Computed values

When a substitutional gallium impurity at the magnesium site (site 2 of 2) in ordered MgSn0.5Si0.5As2 in I-4, #82 (1 in 10) is calculated with AM05 (remark: doubtful: it includes the strain energy of another functional's geometry), the energy of substitution is 1.30 eV.
We ran r²SCAN+D3(BJ)-ATM on In substituting for Sn (next to 4 S and 2 Te) in Sn3PtS6Te2 in Cm (1 in 12) (remark: doubtful: it includes the strain energy of another functional's geometry) and found that its energy of substitution is -0.10 eV.
We ran PBEsol on a substitutional zinc impurity at the copper site in Cs4Cu2SbBi in Amm2, #38 (1 in 8) and found that its energy of substitution is 0.17 eV.
When a substitutional iron impurity at the rhodium site in RhIr6Ti in Fm-3m, #225 (1 in 4) is calculated with HSE06 (remark: doubtful), the energy of substitution is -0.40 eV.
When a substitutional indium impurity at the manganese site in θ-MnN (1 in 16) is calculated with HSE06, the energy of substitution is 2.00 eV.
We ran r2SCAN on Ga substituting for Zn (next to 3 Se and 1 Te) in Zn5Se4Te in Cm (1 in 15) and found that its energy of substitution is 1.55 eV.
When a substitutional iodine impurity at the tellurium site (3-fold site) in Mo3Te4 in R-3, #148 (1 in 16) is calculated with WC (remark: doubtful: it includes the strain energy of another functional's geometry), the energy of substitution is -0.47 eV.
When a substitutional antimony impurity at the silicon site in Ga2LaSi2 in P-3m1, #164 (1 in 18) is calculated with PET-MAD-S 1.6 (machine-learned potential), the energy of substitution is -0.16 eV.
When Mg substituting for Ti in TiAgZn6 in P4/mmm (1 in 4) is calculated with PBEsol, the energy of substitution is 0.98 eV.
When a substitutional silver impurity at the iridium site in Al6IrSi2 in P31m, #157 (1 in 6) is calculated with PBEsol, the energy of substitution is 2.88 eV.
We ran HSE06+D3(BJ) on Cl substituting for S (site 3 of 4) in TaReS4 in P-1 (1 in 24) and found that its energy of substitution is -0.17 eV.
We ran optPBE-vdW on a substitutional palladium impurity at the platinum site (site 1 of 5) in Pt14MnNb in P4/mmm, #123 (1 in 28) (remark: doubtful: it includes the strain energy of another functional's geometry) and found that its energy of substitution is -0.20 eV.